{"compound": "AlGaGe2Sr3", "space_group": "Imm2", "method": "DFT-r2SCAN", "absorption of a small sphere in water (400 to 700 nm) [μm²/μm³]": 12, "absorption of a small sphere in water (700 to 1350 nm) [μm²/μm³]": 3.9}
{"compound": "PSnZr3", "space_group": "Cmcm", "method": "DFT-r2SCAN", "field gradient Vzz (Sn) [×10²¹ V/m²]": -2.76, "field gradient's asymmetry (Sn)": 0.26, "field gradient Vzz (P) [×10²¹ V/m²]": -1.46, "field gradient's asymmetry (P)": 0.16}